First-principles data

Crystal	Space group	Case	Theory	Result
NbRu2	I4/mmm, No. 139	-	r2SCAN meta-GGA	ρ0λ within the basal plane 6.973 10⁻¹⁶ Ω m²; product of resistivity and electron mean free path along the c direction 16.77 10⁻¹⁶ Ω m²
rock-salt lanthanum monosulfide	-	biaxial ε∥ = -2.4%, (001) plane	r2SCAN meta-GGA	ρ0λ within the basal plane 10.69 10⁻¹⁶ Ω m²; product of resistivity and electron mean free path along the c direction 11.98 10⁻¹⁶ Ω m²; E_strain 22.48 meV per atom; average in-plane stress (σxx + σyy)/2 (tensile > 0) -6.248 GPa
hexagonal niobium diboride	-	at 6 gigapascals	DFT (PBEsol)	ρ0λ within the basal plane 6.128 10⁻¹⁶ Ω m²; product of resistivity and electron mean free path along the c direction 5.652 10⁻¹⁶ Ω m²
ordered Zr0.5Hf0.5C	P4/mmm, No. 123	lattice parameters set to ZrTaC2 values	r2SCAN meta-GGA	ρ0λ within the basal plane 31.47 10⁻¹⁶ Ω m²; product of resistivity and electron mean free path along the c direction 30.77 10⁻¹⁶ Ω m²; polycrystalline Poisson's ratio ν (Hill average) 0.220; longitudinal acoustic velocity (polycrystalline average) 7.577 km/s; isotropic aggregate VS 4.542 km/s; Debye temperature from elastic wave velocities 653.9 K
divanadium carbide	P-3m1, No. 164	lattice parameters set to Nb2C values	DFT (PBEsol)	ρ0λ within the basal plane 20.14 10⁻¹⁶ Ω m²; product of resistivity and electron mean free path along the c direction 22.75 10⁻¹⁶ Ω m²
WTaAl2	P4/mmm, No. 123	-	r2SCAN meta-GGA	ρ0λ within the basal plane 8.056 10⁻¹⁶ Ω m²; product of resistivity and electron mean free path along the c direction 9.845 10⁻¹⁶ Ω m²
WRuRhAl	P4mm, No. 99	-	r2SCAN meta-GGA	ρ0λ within the basal plane 7.596 10⁻¹⁶ Ω m²; product of resistivity and electron mean free path along the c direction 9.469 10⁻¹⁶ Ω m²
δ′-niobium nitride	-	biaxial ε∥ = -2%, (0001) plane	DFT (PBEsol)	ρ0λ within the basal plane 26.63 10⁻¹⁶ Ω m²; product of resistivity and electron mean free path along the c direction 18.37 10⁻¹⁶ Ω m²; E_strain 20.43 meV per atom; average in-plane stress (σxx + σyy)/2 (tensile > 0) -16.29 GPa